Task: estimate the DFT-r2SCAN result for Ni on Nb's site in B-Nb2O5 (C2/c) (remark: this charge state isn't settled).
Answer: local moment on the Ni atom (charge +3, in its PAW sphere) -0.04 μB, local moment on the Ni atom (charge +2, in its PAW sphere) -0.09 μB, local moment on the Ni atom (charge 0, in its PAW sphere) 0.01 μB and local moment on the Ni atom (charge -3, in its PAW sphere) 1.65 μB